PBEsol on r2SCAN geometries run on hexagonal AlN (P63mc, no. 186), I1 stacking fault on (0001) (remark: not checked against measurements) finished: fault energy = 97.0 mJ/m²
ωB97M-V/SMD//B3LYP-D4 run on the aqueous cleavage of the Si-N bond of Si(NH2)3-N(CH3)2 (a cluster model of SiCN) by OH⁻, 3 further explicit waters, etchant at 1 mol/L, associative path (remark: this method missed its lab check; the change with temperature is unreliable; ωB97M-V's Si-N barriers are far below those from measured etch rates) finished: Gibbs energy barrier at 80 °C (largest rise from the reactants or any minimum reached first) = 78.5 kJ/mol, log10 of the Eyring rate per bond in s⁻¹ (80 °C, 1 mol/L of etchant) = 1.3
ωB97M-V//PBE0-D3(BJ) run on gas-phase reaction MnCp(C2Me2)(CO)2 → MnCp(C2Me2)(CO) + CO, C2Me2: 2-butyne (remark: this method missed its lab check; unsure, as CCSD(T) disagrees; a ground state's spin is unsure) finished: bond dissociation enthalpy at 298 K = 105.2 kJ/mol, Gibbs energy of reaction at 298 K and 1 bar = 50 kJ/mol, Gibbs energy of reaction at 500 K and 1 bar = 13 kJ/mol, Gibbs energy of reaction at 700 K and 1 bar = -25 kJ/mol
scalar-relativistic Hartree-Fock run on single gas-phase pair of neutral Pd and Ta atoms, lowest-energy state found, zero impact parameter, as a function of c.m. collision energy (remark: not checked against measurements) finished: distance of closest approach (at 300 eV) = 0.950 Å, distance of closest approach (at 1000 eV) = 0.721 Å, distance of closest approach (at 3000 eV) = 0.532 Å